DFT results

When yttrium replacing hafnium (Y_{Hf}) in o-hafnia [Pca21] (charge +1, spin 1, about C1 symmetry, nucleus: Hf with 7 O at 2.05 to 2.21 Å, 4.2 Å from the atom with the most spin) is calculated with r²SCAN on HSE06 geometries (remark: a lower, rearranged state exists; the defect's images may have set the spin's place; the electron may be partly the host's own; the isotropic part lacks core polarization), the ¹⁷⁷Hf isotropic hyperfine parameter a_iso is -10.5 MHz and the axial part (A∥ − A_iso)/2 of the ¹⁷⁷Hf hyperfine tensor is 0.31 MHz.